Calculated properties

ZrNbN2 (P4/mmm, #123), biaxial ε∥ = -3%, (001) plane; DFT-PBE; electronic density of states near the Fermi level (within about 0.2 eV) 0.381 states/eV per atom; Fermi-surface average of vF 9.192 10⁵ m/s
RhCoAl2 (Fm-3m, #225); DFT-PBEsol; electronic density of states near the Fermi level (within about 0.2 eV) 0.401 states/eV per atom; Fermi-surface average of vF 3.749 10⁵ m/s
FeCrO4, two-dimensional crystal; DFT-PBEsol; electronic density of states near the Fermi level (within about 0.2 eV) 1.075 states/eV per atom; spin polarisation in the vicinity of the Fermi level -21.56 %; largest atomic spin magnetic moment 1.944 μB
MnZn3 (Pm-3m); DFT-PBEsol (remark: not the ground state); electronic density of states near the Fermi level (within about 0.2 eV) 0.547 states/eV per atom; Fermi-surface average of vF 4.827 10⁵ m/s; spin polarisation in the vicinity of the Fermi level -15.34 %; shear modulus (VRH average) 59.85 GPa; Hill Young's modulus EH 150.4 GPa; elastic constant C11 154.0 GPa
TiGa3 (Pm-3m, #221), constrained to the ScGa3 lattice; DFT (LDA); electronic density of states near the Fermi level (within about 0.2 eV) 0.639 states/eV per atom; Fermi-surface average of vF 4.983 10⁵ m/s
Li3Ag (P63/mmc, #194); DFT-PBE; electronic density of states near the Fermi level (within about 0.2 eV) 0.370 states/eV per atom
CuSe (P42/mmc, #131); DFT-r2SCAN; electronic density of states near the Fermi level (within about 0.2 eV) 0.344 states/eV per atom; Fermi-surface average of vF 7.478 10⁵ m/s
IrNiSi4 (P4/mmm, #123); DFT (LDA); electronic density of states near the Fermi level (within about 0.2 eV) 0.177 states/eV per atom
Ba2ZrRuO6 (Fm-3m, #225); DFT-PBE; electronic density of states near the Fermi level (within about 0.2 eV) 0.275 states/eV per atom; spin polarisation in the vicinity of the Fermi level -98.17 %; largest atomic spin magnetic moment 1.390 μB
Pt6HgSn (R-3m, #166); DFT-PBEsol; electronic density of states near the Fermi level (within about 0.2 eV) 0.524 states/eV per atom
Cs3Bi (P63/mmc); revTPSS (remark: doubtful: the average over energy may be far from the value at the Fermi level itself, and can even change the other way); electronic density of states near the Fermi level (within about 0.2 eV) 0.267 states/eV per atom
PdCo2Ni (P21/m, #11); DFT-r2SCAN; electronic density of states near the Fermi level (within about 0.2 eV) 0.761 states/eV per atom; spin polarisation in the vicinity of the Fermi level -64.89 %; largest atomic spin magnetic moment 1.952 μB
W3Ta5 (P2/m, #10), +4.5% shear deformation between [001] and [010]; DFT-r2SCAN; electronic density of states near the Fermi level (within about 0.2 eV) 0.737 states/eV per atom; strain energy 9.177 meV/atom; τ 3.646 GPa
NbMo3N4 (P2/m), -1% uniaxial strain along [001]; DFT-r2SCAN; electronic density of states near the Fermi level (within about 0.2 eV) 0.462 states/eV per atom; strain energy 2.238 meV/atom; uniaxial tensile stress (negative in compression) -7.041 GPa
LaAlGe (I41md, #109); DFT-PBE (remark: doubtful); electronic density of states near the Fermi level (within about 0.2 eV) 0.229 states/eV per atom
BaPbNb2O6 (P4/mmm, #123); DFT (LDA); electronic density of states near the Fermi level (within about 0.2 eV) 0.286 states/eV per atom
Fe2CoPt5 (P4/mmm, #123), constrained to the Fe2CoNi5 lattice; DFT-PBE; electronic density of states near the Fermi level (within about 0.2 eV) 1.019 states/eV per atom; spin polarisation in the vicinity of the Fermi level -18.78 %; largest atomic spin magnetic moment 2.377 μB
RuCoPtAl3 (P4mm, #99); vdW-DF2; electronic density of states near the Fermi level (within about 0.2 eV) 0.308 states/eV per atom; spin polarisation in the vicinity of the Fermi level 6.52 %; largest atomic spin magnetic moment 0.402 μB
Ru2RhPt (P3m1); DFT-PBE (remark: doubtful: the k-mesh, or the interpolation on it, may be too coarse); electronic density of states near the Fermi level (within about 0.2 eV) 1.231 states/eV per atom
NdZnSbO (P4/nmm, #129); DFT (LDA); electronic density of states near the Fermi level (within about 0.2 eV) 2.646 states/eV per atom; spin polarisation in the vicinity of the Fermi level 95.78 %; largest atomic spin magnetic moment 2.954 μB
VSnSe4 (P-3m1, #164), +1.2% shear deformation between [1-100] and [0001]; PBE+D3(BJ); electronic density of states near the Fermi level (within about 0.2 eV) 0.441 states/eV per atom; spin polarisation in the vicinity of the Fermi level 69.64 %; largest atomic spin magnetic moment 1.329 μB; strain energy 0.120 meV/atom; τ 0.139 GPa
BiSbS3 (R3m), at 8 GPa; DFT (LDA); electronic density of states near the Fermi level (within about 0.2 eV) 0.215 states/eV per atom
ε-Ti2N; DFT (LDA); electronic density of states near the Fermi level (within about 0.2 eV) 0.480 states/eV per atom
PbSi2C2Sn (Imm2, #44), 3 GPa; DFT-PBEsol; electronic density of states near the Fermi level (within about 0.2 eV) 0.169 states/eV per atom
Ga3Al2P3Sb2 (R3m, #160); DFT-PBE (remark: doubtful); electronic density of states near the Fermi level (within about 0.2 eV) 0.028 states/eV per atom
WTiSSe3 (P3m1, #156), biaxial ε∥ = +1%, (0001) plane; DFT (LDA); electronic density of states near the Fermi level (within about 0.2 eV) 0.222 states/eV per atom; strain energy 2.590 meV/atom; average in-plane stress (tensile positive) 2.106 GPa
Nb2Pt3Co3 (P-4m2, #115); DFT-r2SCAN; electronic density of states near the Fermi level (within about 0.2 eV) 0.509 states/eV per atom; spin polarisation in the vicinity of the Fermi level -17.12 %; largest atomic spin magnetic moment 1.037 μB
Sr2RhO2S2 (Imm2, #44), uniaxially strained by +1.5% along [001], zero transverse strain; DFT-PBE; electronic density of states near the Fermi level (within about 0.2 eV) 0.433 states/eV per atom; spin polarisation in the vicinity of the Fermi level -54.73 %; largest atomic spin magnetic moment 0.386 μB; strain energy 1.752 meV/atom; uniaxial tensile stress (negative in compression) 2.098 GPa
W3GeSi5 (Fmm2, #42), 5 GPa; DFT-PBE (remark: doubtful); electronic density of states near the Fermi level (within about 0.2 eV) 0.098 states/eV per atom
Mn6CuAlC2 (P4/mmm, #123); DFT-PBEsol; electronic density of states near the Fermi level (within about 0.2 eV) 0.745 states/eV per atom; spin polarisation in the vicinity of the Fermi level -17.65 %; shear modulus (VRH average) 114.4 GPa; Hill Young's modulus EH 288.5 GPa; elastic constant C11 442.5 GPa; elastic constant C12 82.59 GPa
WFe2B4 (Immm, #71); DFT-PBEsol; electronic density of states near the Fermi level (within about 0.2 eV) 0.496 states/eV per atom; spin polarisation in the vicinity of the Fermi level -53.34 %; largest atomic spin magnetic moment 0.656 μB
WVO4 (Cmmm, #65), uniaxial [100] strain of +2.4%; DFT (LDA); electronic density of states near the Fermi level (within about 0.2 eV) 0.665 states/eV per atom; spin polarisation in the vicinity of the Fermi level 8.33 %; largest atomic spin magnetic moment 0.910 μB